When the reaction HfCp(OMe)3 → C8H13HfO3* + H* (by C-H scission; HfCp(OMe)3 = (cyclopentadienyl)trimethoxohafnium) at a full inhibitor layer of acetylacetone (enol) (bound by Hacac → C5H7O2* + ½ H2; 2.7 per nm²), less one molecule per cell, on clean W(110) surface (1.48 nm² cell, gas at 10 Pa) is calculated with transition-state theory on rev-vdW-DF2//r²SCAN+rVV10 (remark: not checked against measurements; from a constrained structure, not a true saddle; with estimated vibrations), the Arrhenius activation energy of the reaction from the adsorbed state (250 °C) is 1.02 eV, the log10 of the rate constant of the reaction from the adsorbed state in s⁻¹ (250 °C) is 3.3 and the log10 of the reaction probability per collision (250 °C) is -1.6.
When oxygen vacancy in amorphous Ga–Zn–O (Ga:Zn = 5:1) (mean over samples, Fermi level at the conduction band minimum, against ½O2) is calculated with DFT-r2SCAN (remark: a learned potential made the glass; not checked against measurements), the formation energy at the most stable site (charge +2) is 3.15 eV and the formation energy at the most stable site (charge 0) is 2.93 eV.
When aluminum replacing carbon in ditungsten carbide (W$_{2}$C) (P-31m) (the lowest of the inequivalent sites, rich limits set by the pure elements or spontaneous vacancies, ignoring other compounds) is calculated with optB86b-vdW on r²SCAN geometries (remark: not checked against measurements), the solution energy (W-rich, Al from bulk Al) is 4.32 eV and the solution energy (C-rich, Al from bulk Al) is 4.48 eV.
We ran DFT (LDA) on a rutile TiO$_{2}$ supercell (16 formula units) containing 1 oxygen vacancy and 2 Al substituting for Ti (lowest arrangement found, (110) film at +2% biaxial strain, space group Cm, the ideal rutile cell's axes a ≤ b) (remark: the same calculation in r2SCAN+rVV10 missed its lab check; the rutile cell can't hold a distortion that may lower it; for one orientation of the dopants; the cell is polar, so this may be a frozen ferroelectric's response; r2SCAN+rVV10 missed a lab check of how strain shifts anatase's soft mode; undoped rutile TiO2 comes out much too soft) and found that its soft-mode frequency along a is 39 cm-1, its soft-mode frequency along b is 39 cm-1, its soft-mode frequency along c is 79 cm-1, its soft-mode share of the ionic permittivity along a is 0.77, its soft-mode share of the ionic permittivity along b is 0.77 and its soft-mode share of the ionic permittivity along c is 0.38.
When a complex of a phosphorus monovacancy and a gallium monovacancy in zinc-blende gallium phosphide (F-43m) (in its lowest form at each charge) is calculated with DD-r²SCAN (remark: not checked against measurements), the lowest principal value of the elastic dipole (positive if it expands the crystal) (charge 0) is -2.7 eV, the middle principal value of the elastic dipole (positive if it expands the crystal) (charge 0) is 2.4 eV and the highest principal value of the elastic dipole (positive if it expands the crystal) (charge 0) is 2.4 eV.
We ran binary-encounter-Bethe (BEB) theory on Hartree-Fock orbitals with an ωB97M-V threshold on gaseous ZnMe(SiMe3) (name: methyl(trimethylsilyl)zinc) (remark: not checked against measurements) and found that its total electron-impact ionization cross section at 10 eV is 0.425 Å², its total electron-impact ionization cross section at 12 eV is 1.08 Å², its total electron-impact ionization cross section at 15 eV is 2.81 Å², its total electron-impact ionization cross section at 20 eV is 7.12 Å², its total electron-impact ionization cross section at 30 eV is 13.0 Å² and its total electron-impact ionization cross section at 50 eV is 17.6 Å².
We ran HSE06+rVV10 on r²SCAN+rVV10 geometries on one Bi atom on free-standing monolayer h-BN with a single B vacancy (remark: the same calculation in r2SCAN+rVV10 missed its lab check) and found that its binding energy (at its deepest site, against the free atom, positive if bound) is 7.62 eV and its energy relative to an adatom on the pristine sheet (at its deepest site) is -7.44 eV.
When an O$_{2}$ molecule at an interstitial site in amorphous InGaZnO with an In:Ga:Zn ratio of 2:3:1 (Fermi level at the conduction band minimum, against O2 gas) is calculated with HISS (remark: a learned potential made the glass; not checked against measurements, and a related check on crystals missed; without dispersion), the standard deviation over sites beside voids of the formation energy (charge 0) is 0.41 eV, the standard deviation over sites beside voids of the formation energy (charge -1) is 0.42 eV and the standard deviation over sites beside voids of the formation energy (charge -2) is 0.32 eV.